Within r2SCAN, trigonal Al2PSb (P3m1, No. 156) is found to have a bulk modulus of 68 GPa. hexagonal FeNi7 (P-6m2, No. 187) was studied in PBEsol+DMFT, where its largest lasting moment of a d shell in the paramagnet equals 2.576 μB and its largest instantaneous moment of a d shell equals 2.796 μB. tetragonal MnPt2Co (I4/mmm, No. 139) was studied in LDA (remark: not the ground state), where its magnetic moment equals 1.23 μB per atom. Within r2SCAN, tetragonal Sr2Pd4ZnGe3 (P-4m2, No. 115) is found to have a density of 7.456 g/cm³, a mean distance to the nearest neighbour of 2.693 Å, a lattice constant a of 4.423 Å, a lattice constant c of 10.06 Å and a mean distance from the Ge site to its first shell of neighbours of 2.538 Å. Within r2SCAN, cubic Mg2Ga6N (Fm-3m, No. 225) is found to have a formation energy of 0.21 eV per atom. trigonal Al3P2As (P3m1, No. 156) (at a pressure of 2 GPa) was studied in PBEsol, where its static dielectric constant equals 10.7. tetragonal MgTiN2 (I-42d, No. 122) was studied in PBEsol, where its calculated smallest direct gap equals 2.709 eV. orthorhombic LaTiAgN (Cmcm, No. 63) was studied in SevenNet-l3i5 (machine-learned potential) (remark: without LO-TO splitting), where its highest zone-center phonon equals 542 cm⁻¹. Within WC, ZrNb2Mn (P4/mmm) (+4.5% uniaxial strain along [110]) is found to have a density of states within about 0.2 eV of the Fermi level of 0.964 states/eV per atom and a mean Fermi velocity of 3.525 10⁵ m/s. Within PBEsol, orthorhombic Ir4AgCu (Amm2, No. 38) (+2.4% strain applied along the [010] axis) is found to have a density of states within about 0.2 eV of the Fermi level of 1.334 states/eV per atom, an energy relative to the unstrained cell of 7.053 meV/atom and a uniaxial stress, positive in tension of 5.832 GPa. rhombohedral Ir3Au2 (R-3m, No. 166) was studied in r2SCAN, where its density of states within about 0.2 eV of the Fermi level equals 0.978 states/eV per atom. Within MACE-MPA-0 (machine-learned potential), MgFe2Pd9 (I4/mmm) (I4/mmm order with 67% unlike pairs) is found to have a bulk modulus of 150 GPa.